Computed values

tetragonal ZnAgIn [No. 129], in the unit cell of AuAgIn by N12 → near-Fermi-level density of states (DOS, window half-width ≈ 0.2 eV) 0.252 states/eV per atom
LaYAg2 [Fm-3m] by r2SCAN → near-Fermi-level density of states (DOS, window half-width ≈ 0.2 eV) 0.691 states/eV per atom, mean magnitude of the group velocity on the Fermi surface 4.043 10⁵ m/s, orientationally averaged unscreened plasma frequency 4.639 eV, ρ × λ (directional average) 13.32 10⁻¹⁶ Ω m²
rhombohedral In3S [No. 166], in the unit cell of In3Se by OFR2 → near-Fermi-level density of states (DOS, window half-width ≈ 0.2 eV) 0.364 states/eV per atom, mean magnitude of the group velocity on the Fermi surface 8.062 10⁵ m/s
tetragonal Pd8Al [No. 139] by HSE06 → near-Fermi-level density of states (DOS, window half-width ≈ 0.2 eV) 0.715 states/eV per atom
tetragonal Au4SnSb [No. 99] by LDA → near-Fermi-level density of states (DOS, window half-width ≈ 0.2 eV) 0.341 states/eV per atom
hexagonal ScGa2 [No. 191] by HSE06 → near-Fermi-level density of states (DOS, window half-width ≈ 0.2 eV) 0.340 states/eV per atom, mean magnitude of the group velocity on the Fermi surface 6.224 10⁵ m/s
rhombohedral MgGe2 [No. 166], in the unit cell of MgSi2 by PBEsol → near-Fermi-level density of states (DOS, window half-width ≈ 0.2 eV) 0.315 states/eV per atom, mean magnitude of the group velocity on the Fermi surface 7.661 10⁵ m/s
Ti4Al3 [P6/mmm] by PBEsol → near-Fermi-level density of states (DOS, window half-width ≈ 0.2 eV) 0.592 states/eV per atom
cubic HfFe4Pd [No. 216], [110], [001] shear strain component = +6.75% by r2SCAN → near-Fermi-level density of states (DOS, window half-width ≈ 0.2 eV) 0.694 states/eV per atom, spin polarization near the Fermi level -62.95 %, maximum atom-resolved spin moment 2.696 μB, strain energy 17.92 meV atom⁻¹, tangential stress 6.282 GPa
cubic HfPt3 [No. 221], in the unit cell of TiPt3 by HSE06 → near-Fermi-level density of states (DOS, window half-width ≈ 0.2 eV) 0.044 states/eV per atom
trigonal Si5C [No. 156] by LDA → near-Fermi-level density of states (DOS, window half-width ≈ 0.2 eV) 0.117 states/eV per atom
tetragonal Ru2Al3 [No. 139], uniaxial [100] strain of -2% by r2SCAN → near-Fermi-level density of states (DOS, window half-width ≈ 0.2 eV) 0.253 states/eV per atom, strain energy 4.846 meV atom⁻¹, longitudinal stress in uniaxial tension (+) or compression (−) -5.837 GPa
Sr2Ru4Si2AsP [Amm2], -1% uniaxial strain along [010] by optB88-vdW → near-Fermi-level density of states (DOS, window half-width ≈ 0.2 eV) 0.457 states/eV per atom
tetragonal LaCoP [No. 109], biaxially strained by -1.6% in the (001) plane by PBEsol → near-Fermi-level density of states (DOS, window half-width ≈ 0.2 eV) 0.943 states/eV per atom, strain energy 5.482 meV atom⁻¹, mean biaxial stress (tension positive) -3.151 GPa
CrB4 [Immm], -1.6% uniaxial strain along [100] by HSE06 → near-Fermi-level density of states (DOS, window half-width ≈ 0.2 eV) 0.056 states/eV per atom, strain energy 2.940 meV atom⁻¹, longitudinal stress in uniaxial tension (+) or compression (−) -8.369 GPa
triclinic Mo2O2IBr3 [No. 1] by r2SCAN (remark: doubtful) → near-Fermi-level density of states (DOS, window half-width ≈ 0.2 eV) 0.316 states/eV per atom, maximum atom-resolved spin moment 0.827 μB
CoCuPd8 [Cmmm], at 6 GPa by r2SCAN → near-Fermi-level density of states (DOS, window half-width ≈ 0.2 eV) 1.045 states/eV per atom, spin polarization near the Fermi level -56.15 %, maximum atom-resolved spin moment 2.371 μB
orthorhombic TaNb2CN2 [No. 38] by rMS-RPBEl → near-Fermi-level density of states (DOS, window half-width ≈ 0.2 eV) 0.447 states/eV per atom
tetragonal WPd4 [No. 139] by HSE06 (remark: doubtful) → near-Fermi-level density of states (DOS, window half-width ≈ 0.2 eV) 0.589 states/eV per atom
orthorhombic Y2Co2Cu [No. 71] by HSEsol → near-Fermi-level density of states (DOS, window half-width ≈ 0.2 eV) 0.484 states/eV per atom, spin polarization near the Fermi level -20.52 %, maximum atom-resolved spin moment 1.702 μB
Cu3Au-type Pt3Cd, in the unit cell of Pt3In by r²SCAN-L (remark: doubtful) → near-Fermi-level density of states (DOS, window half-width ≈ 0.2 eV) 0.984 states/eV per atom, mean magnitude of the group velocity on the Fermi surface 3.963 10⁵ m/s
YAuOS [R-3m] by PBEsol → near-Fermi-level density of states (DOS, window half-width ≈ 0.2 eV) 0.169 states/eV per atom
Heusler TiCo2Ge, biaxially strained by -1% in the (110) plane by r²SCAN+SOC → near-Fermi-level density of states (DOS, window half-width ≈ 0.2 eV) 0.207 states/eV per atom, maximum atom-resolved spin moment 1.162 μB, maximum absolute local orbital moment 0.028 μB
rhombohedral Mo2GaC [No. 160] by HSE03 → near-Fermi-level density of states (DOS, window half-width ≈ 0.2 eV) 0.406 states/eV per atom, mean magnitude of the group velocity on the Fermi surface 5.446 10⁵ m/s